| compound | symmetry | system | method | result | experimental value |
|---|---|---|---|---|---|
| orthorhombic NbMoO4 | Cmmm | double counting: fixed, bands: pbesol, kelvin: 600 | PBEsol+DMFT at 600 K with a fixed double counting | share of the density of states projected onto magnetic ions at the poorer gap edge in dynamical mean-field theory (0 if there is no gap or a wide band sets it) 0.00 % | - |
| tohdite (Al5O7(OH)) | - | - | DFT-r2SCAN | G 124 GPa; Young's modulus 312 GPa | - |
| monoclinic Sc2GeTe4 | C2/m | - | DFT-r2SCAN | bulk modulus B 37 GPa | - |
| orthorhombic Al5Si | Cmmm | (131) surface | DFT-r2SCAN | surface energy σ 0.83 J/m^2 | - |
| tetragonal CuGa3P2Se2 | P-4m2 | - | a learned potential, Reuss's bound at 300 K, on a structure that the potential relaxed and DFT didn't | MLFF Reuss bound on the bulk modulus at room temperature 79.5 GPa | - |
| Zr5Sn4 | P63/mcm | (10-12) surface | DFT-r2SCAN | surface energy σ 1.47 J/m^2 | - |
| wurtzite-derived Mg2SbN3 | - | - | DFT-r2SCAN | energy release (−ΔE) on reactive uptake of O2 8.71 eV per molecule; O2 mass uptake (step 1) 15.1 % | - |
| cubic Ni3VTe4 | P-43m | - | DFT-r2SCAN | bulk modulus B 43 GPa | - |
| hexagonal ScFeGe | P-62m | (21-31) surface | DFT-r2SCAN | surface energy σ 1.65 J/m^2 | - |
| hexagonal CoTa3S6 | P6322 | (0001) surface | DFT-r2SCAN | vacuum work function 4.52 eV | - |
| cubic MnRh3 | Pm-3m | - | revTPSS | ΔH_f -0.14 eV atom⁻¹ | - |
| tetragonal Fe5Ge | P4/mmm | (110) surface | DFT-r2SCAN | vacuum work function 4.69 eV | - |
| NiAlTeO6 | P1 | - | r²SCAN+U | magnetic moment 0.11 μ_B/atom | - |
| orthorhombic Y2TiSnO7 | Imma | - | r²SCAN+rVV10 | ρ 5.67 g/cm³; E_compound − E_competing phases 10 meV per atom; cohesive energy per atom 6.68 eV atom⁻¹ | - |
| trigonal Ti3NbIn2N2 | P3m1 | (10-11) surface | DFT-PBEsol | surface energy σ 1.82 J/m^2 | - |
| tetragonal Mn2CoGe | I-4m2 | (112) surface | DFT-r2SCAN | surface energy σ 1.38 J/m^2 | - |
| hollandite-type MnO2 | - | - | DFT-HSE06 | calculated band gap 3.06 eV | band gap = 1.3 eV (α) |
| monoclinic As4S4 | C2/c | - | r²SCAN+rVV10 | ρ 3.55 g/cm³; E_compound − E_competing phases -7 meV per atom; cohesive energy per atom 3.22 eV atom⁻¹ | As4S4 (realgar, P21/c): density = 3.56 g/cm³ (specific gravity) |
| hexagonal Y3NiGaS7 | P63 | - | DFT-HSE06 | calculated band gap 2.87 eV | - |
| tetragonal ZnBeSn2N4 | I-4 | - | DFT-r2SCAN | magnetic moment 0.00 μ_B/atom | - |
| orthorhombic Al2SiTe | Pna21 | - | DFT-r2SCAN | ΔH_f -0.19 eV atom⁻¹ | - |
| hexagonal Mg2Pt3O8 | P63mc | - | DFT-r2SCAN | ρ 8.57 g/cm³; E_compound − E_competing phases 25 meV per atom; cohesive energy per atom 4.67 eV atom⁻¹ | - |
| hexagonal Sc2Mn12GaGe11 | P-6m2 | - | DFT-r2SCAN | G 97 GPa; Young's modulus 234 GPa | - |
| Sr3AlO4F | I4/mcm | - | DFT-HSE06 | calculated band gap 5.92 eV | - |